Calculated properties

hexagonal cadmium selenide (11-20)/tetragonal copper gallium diselenide (101) heterojunction by r2SCAN+rVV10 with HSE06 band edges -> valence offset (film less substrate) -0.650 eV, conduction offset (film less substrate) -0.556 eV
orthorhombic strontium stannate (001)/tetragonal copper indium sulfide (110) heterojunction by r2SCAN+rVV10 with HSE06 band edges -> valence offset (film less substrate) -2.38 eV, conduction offset (film less substrate) 0.00199 eV
P63/mmc WSe2(0001) on P-3m1 BaMg2As2(0001), fit 2 by r2SCAN+rVV10 with HSE06 band edges -> valence offset (film less substrate) -0.802 eV, conduction offset (film less substrate) -0.960 eV
monoclinic Cu2SiSe3 (010)/cubic cadmium telluride (110) heterojunction by r2SCAN+rVV10 with HSE06 band edges -> valence offset (film less substrate) 0.121 eV, conduction offset (film less substrate) 0.243 eV